DFT results

* TiNbCo6 in Fm-3m: PET-OMat-S (machine-learned potential) incompressibility 200 GPa
* FeRh2Al3 in P4/mmm: r2SCAN incompressibility 209 GPa
* Mg3BeN2O in P4/mmm: HISS incompressibility 143 GPa
* Ti3NbFe in C2/m: MACE-MPA-0 (machine-learned potential) incompressibility 142 GPa
* HfZr2C2 in Immm: r2SCAN incompressibility 171 GPa
* C10H4F2O2S in Pnma: r2SCAN+D3(BJ) incompressibility 12 GPa
* Fe5Pb in P4/mmm: PBEsol incompressibility 120 GPa
* Ba2ZnP2 in Cmc21: PET-OMAD-S (machine-learned potential) incompressibility 36 GPa
* Zn2SnTe3 in P-3m1: PBEsol incompressibility 59 GPa
* V8CrMo in C2/m: PBEsol incompressibility 213 GPa
* Sc3Ru2Zn4 in C2/m: PBEsol incompressibility 107 GPa
* ordered Na0.5Li0.5NbS2 in P-3m1: PET-OMAD-S (machine-learned potential) incompressibility 79 GPa
* Hf6InBi in Pm-3, same cell size and shape as Ti6InBi: PBEsol incompressibility 234 GPa
* BaPbZr2O6 in Pmm2: SevenNet-l3i5 (machine-learned potential) incompressibility 125 GPa
* AgSbSe2 in R-3m: PET-OMat-S (machine-learned potential) incompressibility 57 GPa
* Sc4FeIr in P4/mmm: PET-OMat-S (machine-learned potential) incompressibility 72 GPa